* α-cristobalite SiO2(101) with 4.9 single silanols per nm², Mo atom (in ClH3MoO3; bonded to 3 O and Cl, and to 2 O of the surface) of the adsorbed product of the step O-MoCl2(OH)2* + H2O → O-MoCl(OH)3* + HCl (earlier: MoCl5 binds at O-H and loses Cl as HCl, then H2O replaces the grafted group's Cl with OH, releasing HCl (twice)), coverage 0.61 per nm²: r²SCAN+rVV10 (remark: the product may have lower forms) shortest bond length Mo-O 1.81 Å, longest bond length Mo-O 1.94 Å, bond length Mo-Cl 2.37 Å, shortest bond length Mo-O (to the surface) 1.96 Å, longest bond length Mo-O (to the surface) 2.47 Å, height above the adsorbate-free surface's top heavy atom 1.2 Å